DFT results

GaMg2PN4 (#31) | DFT (r2SCAN) (remark: signs depend on the cell's orientation) | e15 component of the piezoelectric stress tensor 0.46 C m⁻² | e24 component of the piezoelectric stress tensor 0.33 C m⁻² | e31 component of the piezoelectric stress tensor 0.46 C m⁻² | e32 component of the piezoelectric stress tensor 0.73 C m⁻² | e33 component of the piezoelectric stress tensor -1.23 C m⁻²